free-standing (001) slab of polar orthorhombic (Pca21) HfO₂ with 6 cation layers, polar axis [001], 1×2 slab with 2 OH⁻ added to the positively poled face and 2 H⁺ to the negatively poled face, 1 Hf replaced by Be and 1 O removed per 52 Å² cell, Be in the outermost cation layer of the negatively poled face by LDA on r2SCAN+rVV10 geometries (remark: the same calculation in r2SCAN+rVV10 missed its lab check; includes a lasting rearrangement of the host; the doped film is only metastable with the dopants in the middle) → segregation energy from the film's middle (negative if favorable) -2.070 eV per Be